First-principles data

Q: What does r²SCAN give for hexagonal CoTiGe (P$\bar{6}$2m)?
A: The maximum local magnetic moment is 1.17 μB, the saturation magnetization is 0.00 T, the magnitude of the spin polarization at the Fermi level is 0.00 % and the energy of the lowest non-ferromagnetic order relative to the ferromagnetic state is -81 meV per magnetic atom.

Q: What does r²SCAN give for monoclinic V$_6$NaS$_8$ (P2)?
A: The maximum local magnetic moment is 2.13 μB, the saturation magnetization is 0.00 T and the magnitude of the spin polarization at the Fermi level is 0.00 %.